{"compound": "Al(C2H5)3F* fragmentation step giving Al(C2H5)2F* + C2H5* on a RhAl(110) slab with an Al/Rh mixed termination", "method": "r²SCAN+rVV10//rev-vdW-DF2", "remark": "this method puts whole depositions too far uphill; a bond is so stretched that an adsorbate may be little more than its pieces", "ΔrE for separately adsorbed species [eV]": -0.28}
{"compound": "reaction SiCl3N(CH3)2* → N(CH3)2* + SiCl3* on Si/Ti-terminated C54-TiSi2(131) (axes a < b < c)", "method": "rev-vdW-DF2", "remark": "not checked against measurements", "ΔrE for separately adsorbed species [eV]": -1.52}
{"compound": "clean Mo(110)", "system": "reaction MoCp2H2 → MoH(C5H5)2* + H* (MoCp2H2 = bis(cyclopentadienyl)dihydridomolybdenum) at a full inhibitor layer of acetic acid (bound by AcOH → C2H3O* + O* + ½ H2; 3.9 per nm²), 1.54 nm² of surface per supercell", "method": "r²SCAN+rVV10", "remark": "not checked against measurements; a spectator ligand has slipped on or left its metal", "reaction energy to the adsorbed products, relative to the separated reactants [eV]": -0.51}
{"compound": "the reaction C2H6* → C2H5* + H* on Ru(10-11)", "method": "RPBE//rev-vdW-DF2", "remark": "not checked against measurements", "ΔrE for separately adsorbed species [eV]": -0.14}
{"compound": "hydroxylated m-ZrO2(-111) with 4.5 bridging OH/nm²", "system": "reaction hexyne → C6H10* (in which its C bonds to the surface's O; hexyne = 3-hexyne), 1.33 nm² of surface per supercell", "method": "optB88-vdW//r²SCAN+rVV10", "remark": "not checked against measurements", "reaction energy to the adsorbed products, relative to the separated reactants [eV]": -0.40}
{"compound": "C6* (chain) → CCCC* + C2* on Ir(111)", "system": "chain-C6: a chain of bare carbon atoms", "method": "r²SCAN+rVV10//rev-vdW-DF2", "remark": "not checked against measurements", "ΔrE for separately adsorbed species [eV]": 0.54}
{"compound": "CNH2(ads) → NH2(ads) + C(ads) on Si-terminated NbSi2(10-12)", "method": "optB88-vdW//rev-vdW-DF2", "remark": "not checked against measurements; the surface itself rearranges", "ΔrE for separately adsorbed species [eV]": -0.73}
{"compound": "methylated a-SiO2 (SiOCH model) with 2.8 Si-CH3 and 1.4 OH per nm²", "system": "reaction Mo(MeCp)(CO)2(NO) → Mo(MeCp)(CO)(NO)* + CO (Mo(MeCp)(CO)2(NO) = dicarbonyl(methylcyclopentadienyl)(nitrosyl)molybdenum), 1.45 nm² of surface per supercell", "method": "r²SCAN+rVV10", "remark": "not checked against measurements; one patch of a glass that a learned potential made; the slab may have a lower form", "energy of the separated products relative to the separated reactants [eV]": 1.21}
{"compound": "mono-F-terminated Si(100)-(2×1) (one F bonded to each dimer atom)", "system": "etch step (*Ge)2SiF2 → the surface without it + SiF2(g) (SiF2 leaving; once the site has reacted with 1 F2; Ge in place of three of the site's Si neighbours), periodic surface cell, 1.18 nm² in area", "method": "r²SCAN+rVV10", "remark": "not checked against measurements", "reaction energy with the adsorbed products as the final state [eV]": 2.55}
{"compound": "TiHF3(a) + H(a) → TiF3(a) + H2(a) on Al3Ti(110) (Al-terminated)", "method": "rev-vdW-DF2", "remark": "this method puts whole depositions too far uphill", "ΔrE for separately adsorbed species [eV]": 0.76}
{"compound": "TiN(111) surface with a full O monolayer at bulk-continuation N sites, one in three O present as O-H", "system": "reaction O-H* + MoOF4 → O-MoOF3* + HF, 0.93 nm² of surface per supercell", "method": "r²SCAN+rVV10", "remark": "not checked against measurements", "reaction energy to the adsorbed products, relative to the separated reactants [eV]": -1.40, "energy of the separated products relative to the separated reactants [eV]": -0.84, "ΔE_des (gaseous product) [eV]": 0.56}
{"compound": "CH3C* dissociation into CH3* and C* on Rh(211)", "method": "RPBE//rev-vdW-DF2", "remark": "not checked against measurements", "ΔrE for separately adsorbed species [eV]": 0.25}